Ti(OiPr)4 adsorbed on fluorinated wurtzite ZnO(10-10), with 11.9 F per nm², coverage 0.50 per nm², intact
functional: r²SCAN+rVV10
remark: the surface is metastable, as it has a lower form; a bond of the surface opens
Q_Bader(adsorbate), net: 0.23 e
change in vacuum level on adsorption: -1.60 eV

CH4/In0.5Ga0.5As(110) adsorption system with a bare substrate, not dissociated, surface concentration 0.69E14 cm-2
functional: r²SCAN+rVV10
remark: the alloy is an ordered stand-in
Q_Bader(adsorbate), net: -0.02 e
change in vacuum level on adsorption: -0.12 eV